| Crystal | Space group | Functional | Energy of mixing from Ga2Al3As3Sb2 and In2Al3As3Sb2 in the I-4m2 structure [meV/atom] | Hole mass (harmonic mean over directions) [m_e] |
|---|---|---|---|---|
| orthorhombic InGaAl3As3Sb2 | C222 | PBEsol | -0.171 | 0.133 |